Pt₂CuGa in P4/mmm, tetragonal was studied in HISS, where its computed electronic band gap equals 0.0 eV.

Within HSE, K2SrCd2S4 in C2/m is found to have a computed electronic band gap of 2.7 eV.

Pt₈Pd₂ZnHg in I4/mmm, tetragonal was studied in GGA-PBEsol, where its computed electronic band gap equals 0.0 eV.

In the lab, InP (F-43m) shows a band gap of 1.3 eV (p-type). zinc blende InP in F4̄3m, cubic (biaxially strained by -2.25% in the (110) plane, cell otherwise fixed) was studied in LDA (VWN), where its computed electronic band gap equals 0.5 eV.

Within GGA-PBEsol, AgAuAl2O4 in P-6m2 (+1% uniaxial strain along [0001]) is found to have a computed electronic band gap of 0.4 eV.

InGaAlAs3 in P3m1 (+1.5% uniaxial strain along [0001]) was studied in HSE, where its computed electronic band gap equals 0.9 eV.

CaAuZn₂Sn in Fmm2, orthorhombic was studied in HSE, where its computed electronic band gap equals 0.0 eV.

Mg₃Zn₂Cu in Cmmm, orthorhombic was studied in v2-sregTM, where its computed electronic band gap equals 0.0 eV.